| crystal | case | functional | remark | isotropic component of the aluminum-27 hyperfine interaction [MHz] | ²⁷Al anisotropic hyperfine constant b (A∥ = a + 2b) [MHz] |
|---|---|---|---|---|---|
| aluminum nitride AlN | zinc on the aluminum site complexed with zinc on the aluminum site, charge 0, spin 1, about Cs symmetry, nucleus: Al with 4 N at 1.87 to 1.90 Å, 1.87 Å from the atom with the most spin, mean of 2 alike | PBEsol on HSE06 geometries | not a gapped ground state in this method; sensitive to the k-mesh; the isotropic part lacks core polarization | -9.87 | 0.62 |
| θ-Al2O3 | hafnium on the aluminum site complexed with gallium on the aluminum site, charge 0, spin 1/2, on the Al site with 4 O at a mean 1.77 Å and the Al site with 6 O at a mean 1.93 Å, about C1 symmetry, nucleus: Al with 6 O at 1.80 to 2.01 Å, 4.42 Å from the atom with the most spin | PBEsol on HSE06 geometries | this charge is never the stable one; the isotropic part lacks core polarization | 43.8 | 1.79 |